First-principles data

According to DD-PBE0 on HSE06 geometries, a N_O-N_O pair in ZnO (charge +1, spin 1/2, about C1 symmetry, nucleus: Zn with 3 O at 1.92 to 1.93 Å and 1 N at 2.11 Å, 2.82 Å from the atom with the most spin) (remark: this charge is never the stable one) has a zinc-67 nuclear quadrupole coupling constant (NQCC) of 40.2 MHz and a spin-up minus spin-down electron count in the atom's Voronoi cell of 0.025 electrons.

At the DD-PBE0 on HSE06 geometries level, substitutional vanadium on the gallium site in monoclinic InGaZnO₄ in P2/m (Ga and Zn ordered in rows, charge +1, spin 1/2, about Cs symmetry, nucleus: Zn with 4 O at 1.96 to 2.02 Å, 3.25 Å from the atom with the most spin, mean of 2 alike) shows a zinc-67 nuclear quadrupole coupling constant (NQCC) of -7.57 MHz and a spin-up minus spin-down electron count in the atom's Voronoi cell of 0.002 electrons.